When CuPSe (Pnma, no. 62) is calculated with rVV10 (remark: doubtful: it includes the strain energy of another functional's geometry), the E_f is -0.11 eV/atom. When Y2AlN3 (yttrium aluminum nitride) (Immm, no. 71) is calculated with r2SCAN, the longest N–X distance (X = first-shell neighbor) is 2.446 Å. We ran HSE06 on TiAu4 intermetallic (I4/m, no. 87) ((110) biaxial strain, ε = +2.4%) and found that its frequency of the lowest Γ-point optical mode (negative values denote imaginary frequencies) is 66.50 cm^-1. We ran r2SCAN+D3(BJ) on PtHfSSe3 (P3m1, no. 156) (remark: without LO-TO splitting) and found that its highest optical phonon frequency at Γ is 308 cm^-1. We ran r2SCAN on thortveitite (Sc2Si2O7) (C2/m) (-1.2% biaxial strain in the (001) plane) and found that its longest O–X distance (X = first-shell neighbor) is 1.631 Å and its lattice strain Δd/d_0 of the (001) planes is 1.193 %. We ran PET-OMat-S (machine-learned potential) on ScPt2 intermetallic (I4/mmm, no. 139) (remark: without LO-TO splitting) and found that its highest optical phonon frequency at Γ is 199 cm^-1. When ZrNbN2 (zirconium niobium nitride) (Pmma, no. 51) is calculated with PET-OMat-S (machine-learned potential) (remark: without LO-TO splitting), the highest optical phonon frequency at Γ is 620 cm^-1. We ran r2SCAN+D3(BJ) on Cu2Si2S3O3 (Pmm2, no. 25) and found that its magnetic moment per atom is 0.08 Bohr magnetons per atom. We ran HISS on SrPdRuGe2 (strontium palladium ruthenium germanide) (I-4m2, no. 119) and found that its frequency of the lowest Γ-point optical mode (negative values denote imaginary frequencies) is 125.3 cm^-1. We ran r2SCAN on Ti2RuZn intermetallic (P4/mmm, no. 123) (remark: without LO-TO splitting) and found that its highest optical phonon frequency at Γ is 312 cm^-1. We ran LDA on Mg2NBr (R-3m, no. 166) and found that its frequency of the lowest Γ-point optical mode (negative values denote imaginary frequencies) is 81.55 cm^-1. When NbRhCo4 (F-43m) is calculated with PBEsol, the frequency of the lowest Γ-point optical mode (negative values denote imaginary frequencies) is 102.2 cm^-1.